{"compound": "chalcopyrite cadmium silicon diarsenide", "space_group": "I-42d", "experimental value": "density 5.12 g/cm³ (chalcopyrite, from lattice constants)", "method": "r2SCAN", "ρ [g/cm³]": 5.04, "formation energy with respect to competing phases [meV atom⁻¹]": -48, "cohesive energy (E_coh) [eV atom⁻¹]": 3.07}